| crystal | space group | case | method | remark | lowest principal component of the activation elastic dipole tensor, transition state minus the orientation average of the ground state (positive if the crystal expands) [eV] | middle eigenvalue of ΔP = P_saddle − ⟨P_ground state⟩, with ⟨ ⟩ the average over orientations (positive for lattice expansion) [eV] | maximum eigenvalue of the elastic dipole difference P_saddle − ⟨Pgs⟩, with ⟨ ⟩ the average over orientations (positive = expansive) [eV] |
|---|---|---|---|---|---|---|---|
| HfSiO4 | I41/amd | In migration by the interstitial mechanism, path: the lowest for long-range travel along one line, charge +1 | HSE | a rival form or path lies close; not checked against measurements | -1.0 | -0.5 | 2.1 |
| wurtzite BeO | P6_3mc | interstitial Ag diffusion, path: the lowest for long-range travel within one plane, charge 0 | GGA-PBEsol | a rival form or path lies close; the supercell may bias an open shell's anisotropy; not checked against measurements | 0.5 | 2.7 | 12.1 |
| tetragonal GeO2 | - | interstitial Co diffusion, path: the lowest for long-range travel along one line, charge +3 | r²SCAN | a change of spin could lower the barrier; a rival form or path lies close; not checked against measurements | -22.4 | 5.6 | 33.3 |
| InP | - | interstitial Ti diffusion, path: the lowest for long-range travel, charge +4 | GGA-PBEsol | the same calculation in r2SCAN missed its lab check | -0.2 | 2.5 | 2.5 |